{"formula": "rutile (titanium(IV) oxide)", "case": "under 6 GPa", "xc": "LDA", "mh* (harmonic average over directions) [m_0]": 2.383, "experimental value": "TiO2 (anatase, I41/amd) at ambient pressure: hole mass 0.8 m_e"}
{"formula": "zinc pyroarsenate", "sg": "No. 12", "case": "biaxial ε∥ = +1%, (010) plane", "xc": "r2SCAN", "mh* (harmonic average over directions) [m_0]": 1.554, "elastic strain energy [meV/atom]": 1.157, "average in-plane normal stress (+ tensile, − compressive) [GPa]": 1.681}
{"formula": "InGa2AlSb4", "sg": "No. 25", "case": "biaxial ε∥ = -2.4%, (001) plane", "xc": "PBEsol", "remark": "doubtful: the gap is so narrow that the bands may be inverted", "mh* (harmonic average over directions) [m_0]": 0.045}
{"formula": "AlB4N3As2", "sg": "No. 8", "xc": "rev-vdW-DF2", "mh* (harmonic average over directions) [m_0]": 0.446}
{"formula": "Na6GaAlF12", "sg": "R-3m", "xc": "PBEsol", "remark": "doubtful", "mh* (harmonic average over directions) [m_0]": 3.711}
{"formula": "Al4AsSb3", "sg": "No. 121", "case": "biaxial ε∥ = -1.2%, (001) plane", "xc": "SCAN", "mh* (harmonic average over directions) [m_0]": 0.205, "elastic strain energy [meV/atom]": 2.440, "average in-plane normal stress (+ tensile, − compressive) [GPa]": -1.177}
{"formula": "TiSnS4", "sg": "No. 164", "xc": "LDA (VWN)", "remark": "doubtful: the gap is so narrow that the bands may be inverted", "mh* (harmonic average over directions) [m_0]": 0.726}
{"formula": "tetragonal strontium zirconium trioxide", "xc": "LDA", "mh* (harmonic average over directions) [m_0]": 2.283}